r2SCAN gives Si: silicon with 1 B added and 3 Si removed, in charge state −1, structure 15a187 an energy change from the start of -1.27 eV.